crystal, system, method, remark, result
gas-phase reaction MoCl5 + Si(OH)(OSiH3)3 → Mo(OH)Cl4 + SiCl(OSiH3)3, second reactant: a molecular model of a lone silanol; surface modeled: silica, r2SCAN-D4//ωB97X-D3(BJ), not checked against measurements, "activation enthalpy at 298 K (from separated reactants, doublet path) 37.6 kJ/mol"
Ru(10-11) slab with adsorbed cyclo[C(CH(CH3)2)CH2CH2C(CH3)CHCH], -, RPBE//rev-vdW-DF2, "the same calculation in rev-vdW-DF2 missed its lab check; some starts fell apart, so it may be short-lived", adsorption energy (negative if bound) -0.48 eV; formation energy (against CH4(g) and H2(g)) 9.69 eV
"scandium-doped Hf0.5Zr0.5O2 in the polar Pca2_1 phase, Sc on 6.25% of cation sites with compensating V_O on 1.56% of O sites", "(001) film, 0% biaxial strain, one Hf15Zr15Sc2O63 SQS, lowest-barrier unconstrained switching path found, 32 f.u.", r2SCAN+rVV10, not checked against measurements; the path passes a structure below both polar states, switching barrier 32.9 meV per formula unit
third transition state in the aqueous cleavage of the Ge-Ge bond of Ge(GeH3)(OH)2-GeH3 (a cluster model of germanium) by HF with H3O⁺, "3 further explicit waters, etchant at 1 mol/L, its parts already together, associative path; at this point: 2 H transfers", ωB97M-V/SMD//B3LYP-D4, -, intrinsic atomic orbital charge on the central Ge 1.39 e; intrinsic atomic orbital charge on the leaving Ge -0.27 e
aqueous complexation reaction [Ga(NH3)4(H2O)2]3+ + NH3 = [Ga(NH3)5(H2O)]3+ + H2O, -, PBE0-D3(BJ)/SMD//B3LYP-D4 with no outer waters, the same calculation in ωB97M-V/SMD missed its lab check; the method's mean absolute error on like measurements is 8.8 log units, log10 of the binding constant at 25 °C 5.9
surface reaction CH2CHCHC_ads → CHCHCHC_ads + H_ads on single-crystal Rh(111), -, r2SCAN+rVV10//rev-vdW-DF2, not checked against measurements; the slab's lower magnetic state isn't used, reaction energy (each species adsorbed separately) -0.11 eV
Mo(110)-(2×1) with 0.5 ML of O in threefold hollow sites, "C atom (bonded to 2 H and 2 C) of intact adsorbed EtCOOH, coverage = 0.89/nm2", PBEsol ΔSCF on r2SCAN+rVV10 geometries, "its lab check passed, but had no case like this", "core-level C 1s binding energy (from the Fermi level, calibrated to one measured line) 285.75 eV"
"Ir(111), with a quarter layer of O in fcc hollows (2×2)", "etch step HF(g) → F (on 1 Ir) + H (on 1 O) (HF splitting its H-F bond, starting over Ir and O), 1.02 nm² cell", r2SCAN+rVV10, -, Bader charge of the reacting Ir atom at the transition state 0.14 e; Bader charge of the reacting O atom at the transition state -0.93 e; Bader charge of the reacting F atom at the transition state -0.69 e; Bader charge of the reacting H atom at the transition state 0.70 e
reaction AlH(SiH3)(g) → AlH(g) + SiH3(g), -, PBE0-D3(BJ)//ωB97X-D3(BJ), not checked against measurements, bond dissociation energy at 0 K 1.68 eV
the reaction Ta((CH3)3CN)(NH2)* → Ta((CH3)3CNH)(NH)* on N-terminated ε-TaN(10-11), -, harmonic transition-state theory on RPBE//rev-vdW-DF2, -, log10 of the forward rate constant in s⁻¹ (200 °C) -8.6; log10 of the forward rate constant in s⁻¹ (300 °C) -4.9; log10 of the forward rate constant in s⁻¹ (400 °C) -2.3; log10 of the backward rate constant in s⁻¹ (300 °C) -3.6
reaction 1/2 [CoCl2]2(g) + 3 SiH4(g) → CoSi2(s) + SiCl2(g) + 6 H2(g), -, rev-vdW-DF2, "this method missed its lab check, putting depositions too far uphill", electronic reaction energy -2.71 eV; reaction free energy with each gas at 1 bar (200 °C) -4.59 eV; reaction free energy with each gas at 1 bar (300 °C) -4.93 eV; reaction free energy with each gas at 1 bar (400 °C) -5.29 eV
a free-standing (011) film of 8 cation layers cut from polar orthorhombic (Pca21) Hf0.5Zr0.5O2, "polar axis c, Hf and Zr in alternate planes, with 5 H2O taken up on each face per 37 Å² cell", one-shot HSE06 on r2SCAN+rVV10 orbitals and geometries, not checked against measurements; includes the effect of the field from its faces' net charge, "excess energy per surface area (mean of both faces, relative to the crystal and free H2O at 0 K) -0.425 J/m²; energy relative to the bulk monoclinic (P21/c) phase and free H2O at 0 K -58.2 meV per cation"
amorphous SiO2 film surface with an areal OH density of 4.1/nm², "reaction O-H* + Mo(cht)(CO)3 → O-Mo(CO)3(cht·H)* (Mo(cht)(CO)3 = tricarbonyl(cycloheptatriene)molybdenum) at a full inhibitor layer of (dimethylamino)trimethylsilane (bound by SiMe3(NMe2) + H* → SiC3H9* + C2H7N; 2.8 per nm²), 1.45 nm² surface unit cell, gas-phase pressure of 10 Pa", transition-state theory on ωB97M-V//r2SCAN+rVV10, "not checked against measurements; an upper limit; from a constrained structure, not a true saddle; one patch of a glass that a learned potential made; the slab has a lower form; the true top may be higher; with estimated vibrations", Arrhenius activation energy of the reaction from the adsorbed state (250 °C) 2.42 eV; log10 of the rate constant of the reaction from the adsorbed state in s⁻¹ (250 °C) -10.7; log10 of the reaction probability per collision (250 °C) -23.0
a-InGaZnO4, "O atom (neighbours Ga at 1.96 Å (which has 6 O), In at 2.10 Å (6 O), In at 2.14 Å (5 O); 2.59 Å from the defect) at interstitial H (charge -1; as H on metal; nearest metals In at 1.8 Å, In at 1.8 Å, Ga at 2.7 Å, Ga at 3.1 Å and In at 3.2 Å)", r2SCAN, such values missed their lab check; a learned potential made the glass; usually not the lowest form at this charge, quadrupole coupling C_Q of ¹⁷O 5.09 MHz; field-gradient asymmetry η 0.29
one Zn atom on free-standing monolayer h-BN with a single B vacancy whose 3 rim atoms are replaced by O, -, rev-vdW-DF2 on r2SCAN+rVV10 geometries, the same calculation in r2SCAN+rVV10 missed its lab check, "binding energy (at its deepest site, against the free atom, positive if bound) 0.12 eV; energy relative to the free atom (at the transition state for passing through) 5.13 eV; energy relative to an adatom on the pristine sheet (at its deepest site) 0.00 eV; energy relative to an adatom on the pristine sheet (at the transition state for passing through) 5.25 eV"
GaN, "nearest-neighbor Ge_Ga–V_Ga pair, charge +1, spin 3/2, about C1 symmetry, nucleus: Ga with 4 N at 1.92 to 1.97 Å, 4.77 Å from the atom with the most spin", DD-PBE0 on HSE06 geometries, the ground state is unsure, quadrupole coupling eQVzz/h of ⁶⁹Ga -13.3 MHz; net spin on the atom (in its Voronoi cell) -0.005 electrons